the reaction SiH3SiH2* → SiH3* + SiH2* on Cu(111) by harmonic transition-state theory on RPBE//rev-vdW-DF2 => lg(k$_{fwd}$/s⁻¹) at 200 °C 11.3, lg(k$_{fwd}$/s⁻¹) at 300 °C 11.6, lg(k$_{fwd}$/s⁻¹) at 400 °C 11.8, common logarithm of the rate constant of the back reaction in s⁻¹ per site, at 300 °C and unit coverages 11.2
elementary step Mo(PF$_3$)$_4$* + * → Mo(PF$_3$)$_3$* + PF$_3$* on tetragonal MoSi$_2$(112) with Si termination by harmonic transition-state theory on r2SCAN+rVV10//rev-vdW-DF2 (remark: the same calculation in rev-vdW-DF2 missed its lab check on barriers; the surface itself rearranges) => lg(k$_{fwd}$/s⁻¹) at 200 °C 8.8, lg(k$_{fwd}$/s⁻¹) at 300 °C 9.6, lg(k$_{fwd}$/s⁻¹) at 400 °C 10.2
the reaction Ru(PhEt)(chd)* + O* → Ru(cyclo[CH2CHCHCHCHCH])(PhEt)* + OH* on Ru(0001), PhEt: ethylbenzene, chd: 1,3-cyclohexadiene by harmonic transition-state theory on optB88-vdW//rev-vdW-DF2 (remark: the same calculation in rev-vdW-DF2 missed its lab check on barriers) => log10 of the forward rate coefficient in s⁻¹ per surface site at 200 °C, for unit coverages of the reactants -6.4, log10 of the forward rate coefficient in s⁻¹ per surface site at 300 °C, for unit coverages of the reactants -3.0, log10 of the forward rate coefficient in s⁻¹ per surface site at 400 °C, for unit coverages of the reactants -0.5, common logarithm of the rate constant of the back reaction in s⁻¹ per site, at 300 °C and unit coverages -15.0
H-transfer step CH$_3$CH$_2$OH(ad) + hfac(ad) → CH$_3$CH$_2$O(ad) + hfacH(ad) on the (111) facet of Ir, Hhfac: hexafluoroacetylacetone (enol), hfac: hexafluoroacetylacetonate by harmonic transition-state theory on rev-vdW-DF2 (remark: this method missed its lab check on barriers; a lower minimum lies just before the saddle) => log10 of the forward rate coefficient in s⁻¹ per surface site at 200 °C, for unit coverages of the reactants 11.5, log10 of the forward rate coefficient in s⁻¹ per surface site at 300 °C, for unit coverages of the reactants 11.7, log10 of the forward rate coefficient in s⁻¹ per surface site at 400 °C, for unit coverages of the reactants 11.8
reaction Al(EtCp)(CH3)* → Al(EtCp)* + CH3* on Al/Ni-terminated NiAl(110) by harmonic transition-state theory on r2SCAN+rVV10//rev-vdW-DF2 (remark: the same calculation in rev-vdW-DF2 missed its lab check on barriers) => lg(k$_{fwd}$/s⁻¹) at 200 °C 9.1, lg(k$_{fwd}$/s⁻¹) at 300 °C 9.6, lg(k$_{fwd}$/s⁻¹) at 400 °C 9.9, common logarithm of the rate constant of the back reaction in s⁻¹ per site, at 300 °C and unit coverages 7.6
NiSi(010) surface step CO$_2$(ad) → CO(ad) + O(ad) (Ni/Si-terminated, cell edges b < a < c) by harmonic transition-state theory on r2SCAN+rVV10//rev-vdW-DF2 (remark: the same calculation in rev-vdW-DF2 missed its lab check on barriers) => lg(k$_{fwd}$/s⁻¹) at 200 °C 6.7, lg(k$_{fwd}$/s⁻¹) at 300 °C 7.9, lg(k$_{fwd}$/s⁻¹) at 400 °C 8.7, common logarithm of the rate constant of the back reaction in s⁻¹ per site, at 300 °C and unit coverages 1.6, log10 of the reaction probability per incident gas molecule at 300 °C 0.0
Al(CH₃)₂ClI* + TiI₃* → Ti(CH₃)I₃* + Al(CH₃)ClI* on Al₃Ti(110) (Al termination) by harmonic transition-state theory on rev-vdW-DF2 (remark: this method missed its lab check on barriers; only an estimate, as no saddle converged) => log10 of the forward rate coefficient in s⁻¹ per surface site at 200 °C, for unit coverages of the reactants 1.4, log10 of the forward rate coefficient in s⁻¹ per surface site at 300 °C, for unit coverages of the reactants 3.1, log10 of the forward rate coefficient in s⁻¹ per surface site at 400 °C, for unit coverages of the reactants 4.3, common logarithm of the rate constant of the back reaction in s⁻¹ per site, at 300 °C and unit coverages 0.7
the reaction BH2OC(CH3)(CHC(CH3)(O))* → BHOC(CH3)(CHC(CH3)(O))* + H* on Rh(211) by harmonic transition-state theory on RPBE//rev-vdW-DF2 => lg(k$_{fwd}$/s⁻¹) at 200 °C 10.7, lg(k$_{fwd}$/s⁻¹) at 300 °C 11.1, lg(k$_{fwd}$/s⁻¹) at 400 °C 11.4, log10 of the reaction probability per incident gas molecule at 300 °C -2.7
the reaction AlH(N(CH3)2)* → AlH* + N(CH3)2* on Al-terminated γ-TiAl(110) by harmonic transition-state theory on RPBE//rev-vdW-DF2 => lg(k$_{fwd}$/s⁻¹) at 200 °C 6.1, lg(k$_{fwd}$/s⁻¹) at 300 °C 7.3, lg(k$_{fwd}$/s⁻¹) at 400 °C 8.2, common logarithm of the rate constant of the back reaction in s⁻¹ per site, at 300 °C and unit coverages 9.6
elementary step SiI$_2$CH$_2$CHCH$_2$* + * → SiICH$_2$CHCH$_2$* + I* on CoSi$_2$(111) with Si termination by harmonic transition-state theory on RPBE//rev-vdW-DF2 => lg(k$_{fwd}$/s⁻¹) at 200 °C 10.4, lg(k$_{fwd}$/s⁻¹) at 300 °C 10.8, lg(k$_{fwd}$/s⁻¹) at 400 °C 11.0, common logarithm of the rate constant of the back reaction in s⁻¹ per site, at 300 °C and unit coverages 7.9
conversion of adsorbed cyclopentadiene to surface-bound cyclopentadienyl and atomic hydrogen on the Al/Ir-terminated (110) face of IrAl by harmonic transition-state theory on rev-vdW-DF2 (remark: this method missed its lab check on barriers) => lg(k$_{fwd}$/s⁻¹) at 200 °C 3.8, lg(k$_{fwd}$/s⁻¹) at 300 °C 5.5, lg(k$_{fwd}$/s⁻¹) at 400 °C 6.6, common logarithm of the rate constant of the back reaction in s⁻¹ per site, at 300 °C and unit coverages 4.6, log10 of the reaction probability per incident gas molecule at 300 °C 0.0
reaction NbCp(CO)4* → Nb(cyclo[CCHCHCHCH])(CO)4* + H* on Si-terminated NbSi2(10-12) by harmonic transition-state theory on r2SCAN+rVV10//rev-vdW-DF2 (remark: the same calculation in rev-vdW-DF2 missed its lab check on barriers; the surface itself rearranges; the barrier may be far too high, as the path may not begin at the reactant's lowest pose; only an estimate, as no saddle converged) => lg(k$_{fwd}$/s⁻¹) at 200 °C 3.4, lg(k$_{fwd}$/s⁻¹) at 300 °C 4.8, lg(k$_{fwd}$/s⁻¹) at 400 °C 5.8, common logarithm of the rate constant of the back reaction in s⁻¹ per site, at 300 °C and unit coverages 2.3, log10 of the reaction probability per incident gas molecule at 300 °C -0.2
bond scission of adsorbed SiICH$_3$ that gives CH$_3$* and SiI* on Si-terminated C54-type TiSi$_2$(111) by harmonic transition-state theory on rev-vdW-DF2 (remark: this method missed its lab check on barriers) => lg(k$_{fwd}$/s⁻¹) at 200 °C -0.4, lg(k$_{fwd}$/s⁻¹) at 300 °C 2.0, lg(k$_{fwd}$/s⁻¹) at 400 °C 3.7, common logarithm of the rate constant of the back reaction in s⁻¹ per site, at 300 °C and unit coverages 5.3
Ta(CH$_3$OH)(CH$_3$O)$_2$(NH)(ads) → Ta(CH$_3$O)$_2$(NH)(ads) + CH$_3$OH(ads) on ε-TaN(10$\bar{1}$1) (N termination) by harmonic transition-state theory on optB88-vdW//rev-vdW-DF2 (remark: the same calculation in rev-vdW-DF2 missed its lab check on barriers) => lg(k$_{fwd}$/s⁻¹) at 200 °C 8.9, lg(k$_{fwd}$/s⁻¹) at 300 °C 9.9, lg(k$_{fwd}$/s⁻¹) at 400 °C 10.5, common logarithm of the rate constant of the back reaction in s⁻¹ per site, at 300 °C and unit coverages 2.7
bond scission of adsorbed SiClN(CH$_3$)$_2$ that gives N(CH$_3$)$_2$* and SiCl* on the Si-terminated (10$\bar{1}$2) surface of TaSi$_2$ by harmonic transition-state theory on r2SCAN+rVV10//rev-vdW-DF2 (remark: the same calculation in rev-vdW-DF2 missed its lab check on barriers) => lg(k$_{fwd}$/s⁻¹) at 200 °C 8.5, lg(k$_{fwd}$/s⁻¹) at 300 °C 9.3, lg(k$_{fwd}$/s⁻¹) at 400 °C 9.9, common logarithm of the rate constant of the back reaction in s⁻¹ per site, at 300 °C and unit coverages 6.9
the reaction CoCp(CO)2* → Co(cyclo[CCHCHCHCH])(CO)2* + H* on Co(0001) by harmonic transition-state theory on optB88-vdW//rev-vdW-DF2 (remark: the same calculation in rev-vdW-DF2 missed its lab check on barriers; a lower path, on which other bonds change too, may exist) => lg(k$_{fwd}$/s⁻¹) at 200 °C 4.8, lg(k$_{fwd}$/s⁻¹) at 300 °C 6.3, lg(k$_{fwd}$/s⁻¹) at 400 °C 7.4, common logarithm of the rate constant of the back reaction in s⁻¹ per site, at 300 °C and unit coverages 4.8, log10 of the reaction probability per incident gas molecule at 300 °C 0.0
the reaction SiFCH3* → SiCH3* + F* on Co/Si-terminated CoSi(100) by harmonic transition-state theory on optB88-vdW//rev-vdW-DF2 (remark: the same calculation in rev-vdW-DF2 missed its lab check on barriers) => lg(k$_{fwd}$/s⁻¹) at 200 °C 5.6, lg(k$_{fwd}$/s⁻¹) at 300 °C 6.6, lg(k$_{fwd}$/s⁻¹) at 400 °C 7.3, common logarithm of the rate constant of the back reaction in s⁻¹ per site, at 300 °C and unit coverages 10.4
Al(CH$_3$)Cl$_2$(a) → Al(CH$_3$)Cl(a) + Cl(a) on the Mo(321) facet by harmonic transition-state theory on optB88-vdW//rev-vdW-DF2 (remark: the same calculation in rev-vdW-DF2 missed its lab check on barriers; the saddle is mainly another motion than the bond's breaking; further bonds break past the saddle) => lg(k$_{fwd}$/s⁻¹) at 200 °C 12.9, lg(k$_{fwd}$/s⁻¹) at 300 °C 12.9, lg(k$_{fwd}$/s⁻¹) at 400 °C 12.9, common logarithm of the rate constant of the back reaction in s⁻¹ per site, at 300 °C and unit coverages 8.0, log10 of the reaction probability per incident gas molecule at 300 °C 0.0
Ti(NH)Cl$_2$(ad) → Ti(HCl)NCl(ad) on TiN(100) (N/Ti-terminated) by harmonic transition-state theory on RPBE//rev-vdW-DF2 => lg(k$_{fwd}$/s⁻¹) at 200 °C -15.6, lg(k$_{fwd}$/s⁻¹) at 300 °C -10.5, lg(k$_{fwd}$/s⁻¹) at 400 °C -6.9, log10 k$_r$ (s⁻¹) for the reverse reaction at 300 °C 12.0
Ta(CH$_3$CH(CH$_2$)CH$_3$)Cl$_4$* + H* → TaCl$_4$* + CH$_3$CH(CH$_3$)CH$_3$* on the Al-terminated Al$_3$Ta(110) surface by harmonic transition-state theory on rev-vdW-DF2 (remark: this method missed its lab check on barriers; a lower minimum lies just before the saddle) => log10 of the forward rate coefficient in s⁻¹ per surface site at 200 °C, for unit coverages of the reactants 11.8, log10 of the forward rate coefficient in s⁻¹ per surface site at 300 °C, for unit coverages of the reactants 12.0, log10 of the forward rate coefficient in s⁻¹ per surface site at 400 °C, for unit coverages of the reactants 12.1
the reaction SiCl3OH* → SiCl3* + OH* on Si-terminated tetragonal WSi2(112) by harmonic transition-state theory on RPBE//rev-vdW-DF2 (remark: the saddle is mainly another motion than the bond's breaking; the reactant is unbound in this method, so this means little) => lg(k$_{fwd}$/s⁻¹) at 200 °C 3.5, lg(k$_{fwd}$/s⁻¹) at 300 °C 5.0, lg(k$_{fwd}$/s⁻¹) at 400 °C 6.0
CH$_3$CHC_ads → CH$_2$CHC_ads + H_ads on aluminum-terminated theta-phase CuAl$_2$(001) by harmonic transition-state theory on r2SCAN+rVV10//rev-vdW-DF2 (remark: the same calculation in rev-vdW-DF2 missed its lab check on barriers) => lg(k$_{fwd}$/s⁻¹) at 200 °C 1.4, lg(k$_{fwd}$/s⁻¹) at 300 °C 3.4, lg(k$_{fwd}$/s⁻¹) at 400 °C 4.7, common logarithm of the rate constant of the back reaction in s⁻¹ per site, at 300 °C and unit coverages 5.6
surface step H$_2$O* + Cl* → HCl* + OH* on the Al/Sc-terminated (111) face of Al$_3$Sc by harmonic transition-state theory on rev-vdW-DF2 (remark: this method missed its lab check on barriers) => log10 of the forward rate coefficient in s⁻¹ per surface site at 200 °C, for unit coverages of the reactants 3.3, log10 of the forward rate coefficient in s⁻¹ per surface site at 300 °C, for unit coverages of the reactants 4.6, log10 of the forward rate coefficient in s⁻¹ per surface site at 400 °C, for unit coverages of the reactants 5.6, common logarithm of the rate constant of the back reaction in s⁻¹ per site, at 300 °C and unit coverages 9.2
transformation of surface-bound Mo(NH$_3$)Cl$_4$ into surface-bound Mo(HCl)(NH$_2$)Cl$_3$ on the Mo/N-terminated (001) facet of β-phase Mo$_2$N by harmonic transition-state theory on optB88-vdW//rev-vdW-DF2 (remark: the same calculation in rev-vdW-DF2 missed its lab check on barriers) => lg(k$_{fwd}$/s⁻¹) at 200 °C -1.3, lg(k$_{fwd}$/s⁻¹) at 300 °C 1.1, lg(k$_{fwd}$/s⁻¹) at 400 °C 2.7, log10 k$_r$ (s⁻¹) for the reverse reaction at 300 °C 10.2